Compound, Case, Method, Remark, Minimum energy thermochemically required for the reaction at 0 K [eV]
gas-phase dissociative electron attachment e⁻ + ZnMe(NSi2H6) → Zn(NSi2H6) + CH3⁻, -, ωB97M-V//ωB97X-D3(BJ), not checked against measurements, 3.23
electron-induced dipolar dissociation of gaseous Se(SiH3)Cl into Cl⁻ and Se(SiH3)⁺, -, r²SCAN-D4//ωB97X-D3(BJ), not checked against measurements, 8.09
gas-phase dissociative ionization e⁻ + TeH(NHMe) → Te(NHMe)⁺ + H + 2 e⁻, -, ωB97M-V//ωB97X-D3(BJ), not checked against measurements; a ground state's spin is unsure; spin-contaminated, 10.32
the gas-phase dissociative ionization e⁻ + Ta(OH)2 → Ta(OH)⁺ + OH + 2 e⁻, -, r²SCAN-D4//ωB97X-D3(BJ), not checked against measurements; a ground state's spin is unsure, 12.61
gas-phase dissociative ionization e⁻ + AlMe(nPr) → Al(nPr) + CH3⁺ + 2 e⁻, -, B2GP-PLYP-D3(BJ)//ωB97X-D3(BJ), not checked against measurements, 11.66
the gas-phase dissociative ionization e⁻ + Zr(NMe2)3 → Zr(NMe2)2 + NMe2⁺ + 2 e⁻, -, B2GP-PLYP-D3(BJ)//ωB97X-D3(BJ), "not checked against measurements; a ground state's spin is unsure; the ion is taken intact, though it has a lower isomer", 12.82
gas-phase ion-pair formation e⁻ + LaCl2(NEtMe) → LaCl2⁻ + NEtMe⁺ (rearranged) + e⁻, -, B2GP-PLYP-D3(BJ)//ωB97X-D3(BJ), not checked against measurements, 7.70
electron-impact dissociative attachment of SiF(NH2)3 gas forming Si(NH2)3 and F⁻, -, PBE0-D3(BJ)//ωB97X-D3(BJ), not checked against measurements, 3.55
the gas-phase ion-pair formation e⁻ + GaMe(OH) → Ga(OH)⁺ + CH3⁻ + e⁻, -, ωB97M-V//ωB97X-D3(BJ), not checked against measurements, 10.43
gas-phase dissociative ionization e⁻ + SeHPh → SeH + Ph⁺ + 2 e⁻, -, B2GP-PLYP-D3(BJ)//ωB97X-D3(BJ), not checked against measurements, 11.35
gas-phase dissociative electron attachment e⁻ + GeMe3(Me-amd) → GeMe2(Me-amd)⁻ + CH3, "Me-amd: N,N'-dimethylacetamidinato", PBE0-D3(BJ)//ωB97X-D3(BJ), not checked against measurements, 1.69
gas-phase dissociative electron attachment e⁻ + RhMeCl → RhMe + Cl⁻, -, PBE0-D3(BJ)//ωB97X-D3(BJ), not checked against measurements; a ground state's spin is unsure, -0.21